1. Mg1 O5 Sn2 (Cmcm): HSE a-axis lattice thermal conductivity at room temperature (BTE, HSE06) 11.02 W m-1 K-1, bb component of the lattice thermal conductivity tensor at room temperature (BTE with HSE06 force constants) 9.75 W m-1 K-1, BTE-predicted c-direction phonon thermal conductivity κ$_{ph}$ at room temperature in HSE06 12.27 W m-1 K-1, phonon mean-free-path at a normalised accumulated thermal conductivity of 0.5 at room temperature (Peierls–Boltzmann equation, HSE06) 103.4 nm, mean phonon thermal conductivity κ$_{ph}$ at room temperature for isotopically pure material (Boltzmann transport, HSE06) 11.13 W m-1 K-1, four-phonon scattering fraction for heat-carrying phonons at room temperature (BTE, HSE06) 9.0 %
2. Au2 In1 Lu2 (P4/mbm): r²SCAN K$_0$ 98 GPa
3. As1 Se1 Y2 (R$\bar{3}$m): r²SCAN density 5.65 g/cm3, ΔE vs. competing phases -7 meV/atom, E$_{coh}$ per atom 5.40 eV/atom, Fermi-level density of states 0.34 per eV per atom
4. F6 K1 Mo1 Tl2 (Fm$\bar{3}$m): r2SCAN+U (remark: the magnetic order is undecided) largest site-resolved magnetic moment 1.73 μB, magnetisation μ$_{0M}$ 0.19 T, energy advantage of parallel spin alignment over the best alternative arrangement 0.0 meV per magnetic atom
5. spinel ZnGa$_2$O$_4$ (Fd$\bar{3}$m), temperature: 300: HSE lattice contribution to the thermal conductivity at room temperature, maximum over all directions (Boltzmann transport, HSE06) 23.32 W m-1 K-1, mean phonon thermal conductivity κ$_{ph}$ at room temperature for isotopically pure material (Boltzmann transport, HSE06) 23.68 W m-1 K-1, four-phonon scattering fraction for heat-carrying phonons at room temperature (BTE, HSE06) 4.2 %, phonon mean-free-path at a normalised accumulated thermal conductivity of 0.5 at room temperature (Peierls–Boltzmann equation, HSE06) 182.2 nm, a-axis lattice thermal conductivity at room temperature (BTE, HSE06) 23.32 W m-1 K-1, bb component of the lattice thermal conductivity tensor at room temperature (BTE with HSE06 force constants) 23.32 W m-1 K-1; vs measured: thermal conductivity 22.1 W/(m K) (spinel, single crystal, 298 K)
6. Co1 Mg1 O12 P3 Ti1 (R3c): Boltzmann equation in r2SCAN+U proportion of κ$_{lat}$ due to intermode phonon tunnelling at room temperature (Boltzmann transport, r²SCAN+U) 25.24 %, mean phonon Γ/ω at room temperature (r2SCAN+U BTE) 2.61 %
7. ordered Sc$_{1.5}$Al$_{0.5}$N (Cmcm), temperature: 300: r²SCAN (remark: without scattering by electrons or spins; metallic, and in good metals electrons carry most of the heat; the lattice part leaves out scattering by electrons, so may be too high) highest principal lattice thermal conductivity (LTC) at room temperature from an r2SCAN phonon BTE calculation 17.60 W m-1 K-1, average LTC at room temperature excluding isotope scattering, from r2SCAN Boltzmann transport calculations 13.78 W m-1 K-1, aa component of the lattice thermal conductivity tensor at room temperature (BTE with r2SCAN force constants) 17.60 W m-1 K-1, lattice thermal cond. κ$_{latt}$ ∥ b (T = 300 K, r2SCAN, Boltzmann eq.) 7.91 W m-1 K-1, c-axis lattice thermal conductivity at room temperature from the Boltzmann transport equation with r2SCAN 15.82 W m-1 K-1
8. Te3 Ti1 (P2$_1$/m): Ziman's formula (on r2SCAN's electron-phonon coupling, with PBEsol's spin-orbit correction) temperature coefficient of the phonon-limited resistivity at room temperature (r2SCAN, with any spin-orbit correction) 0.348 % per K